First-principles data

## ilmenite-type magnesium metagermanate [R3̄], missing O atom
r2SCAN with HSE06 band edges results
ε(+1/+2) − E_v: 3.13 eV
E_c − ε(+1/+2): 2.80 eV
ε(0/+1) − E_v: 3.29 eV
donor ionization energy (0/+1): 2.65 eV
acceptor ionization energy (-1/0): 5.71 eV
E_c − ε(-1/0): 0.23 eV

## Hf2N2Se [P63/mmc], C on N's site
r2SCAN with HSE06 band edges results
N_unpaired (q = 0): 1
N_unpaired (q = -1): 0.00

## FeSbO₂F₂(110) surface [C2/c], terminated by half a layer of F, with half a layer of Fe, F, half a layer of F and SbO beneath, from the bulk band edges
HSE06 results
valence band maximum below the vacuum level: 7.53 eV

## Mg₂TeSe [I4̄2d], Li replacing Mg
r2SCAN+rVV10 with HSE06 band edges results
FWHM at 300 K of the luminescence from electron capture by a centre of charge 0: 0.43 eV

## rutile titania [P4₂/mnm], Mg replacing Ti neighboring F replacing O
HSE06 results
remark: sensitive to the host's soft mode; the host may rearrange around F_O–Mg_Ti(+1)
ε(-1/+1) − E_v: 0.44 eV
E_c − ε(-1/+1): 2.95 eV

## NaNdO2 [I41/amd], (100) surface, ending in NaNdO2 over NaNdO2
r2SCAN results
Δz of surface Na (positive away from the slab center): 0.05 Å
Δz of surface O (positive away from the slab center): -0.05 Å
Δz of surface Nd (positive away from the slab center): -0.09 Å

## Sb₂Te₂S [R3̄m], F replacing Te
r2SCAN+rVV10 with HSE06 band edges results
ε(0/+1) − E_v: 0.46 eV
donor ionization energy (0/+1): 0.00 eV

## Zn₂Ta [P6₃/mmc], Zn vacancy hopping, path: the easiest
r2SCAN on a learned potential's paths results
activation energy for migration: 0.75 eV

## NbAl₃Ca₃Si₂O₁₄ [P321], missing Nb atom
r2SCAN with HSE06 band edges results
N_unpaired (q = +3): 0.00
N_unpaired (q = +2): 1
N_unpaired (q = 0): 1
N_unpaired (q = -1): 0.00
N_unpaired (q = -4): 1
N_unpaired (q = -5): 0.00

## In₂ZnTe₃Se [P1], N replacing Te, Wyckoff position 1a (0.39, 0.36, 0.73)
r2SCAN+rVV10 with HSE06 band edges results
remark: further charges may be stable
N_unpaired (q = 0): 1
N_unpaired (q = -1): 0.00

## cristobalite-like germanium diselenide [I4̄2d], H at an interstitial site, in the growth regime where the defect forms most readily
r2SCAN+rVV10 with HSE06 band edges results
formation energy with the Fermi level at midgap: 1.52 eV

## Ga₆Ca₅O₁₄ [Cmc2₁], Ga self-interstitial
DD-RSH-CAM results
ε(+1/+3) − E_v: 4.64 eV
E_c − ε(+1/+3): 2.16 eV

## quartz (silicon dioxide) [P3₂21], Hf replacing Si neighboring Ga replacing Si
HSE06 results
remark: Ga_Si–Hf_Si(0) has rearranged away from the named sites
binding energy of the complex for neutral defects (positive if bound): 0.35 eV

## GaInBaF₆ [P3m1], Er replacing In
HSE06 results
remark: further charges may be stable; 4f levels left out
ε(0/+2) − E_v: 2.49 eV
E_c − ε(0/+2): 2.32 eV

## C40 TaSi2 [P6222], dilute Co solute
r2SCAN results
remark: it replaces Si
solution enthalpy at the solid solubility limit: 1.72 eV
misfit volume ΔV: 0.6 Å³ per solute atom
magnetic moment m of the solute: 1.6 Bohr magnetons

## fluoborite (Mg₃BO₃F₃), Si replacing B, in the growth regime where the defect forms most readily
r2SCAN with HSE06 band edges results
formation energy with the Fermi level at midgap: 1.67 eV